Calculated properties

tetragonal Y₃HfRh₄ [P4/mmm, no. 123]
functional: r²SCAN
ΔHf: -0.89 eV atom⁻¹